DFT-r2SCAN predicts that a (10$\bar{1}$0) slab of LiYGa$_{4}$ (space group #187) (terminated by 2 Ga over 2 Ga and, on the other side, terminated by LiY over 2 Ga) has an avg. surface energy γ$_{s}$ of 1.23 J m-2 and a half the trace of the mean surface stress tensor (tensile positive) of 0.2 N/m.

DFT-r2SCAN gives the neutral v$_{O}$ defect in In(NO$_{3}$)$_{3}$ (space group #9) (4a position, fractional coordinates 0.52, 0.47, 0.71, oxygen-rich environment) a formation energy E$_{f}$ of 0.95 eV.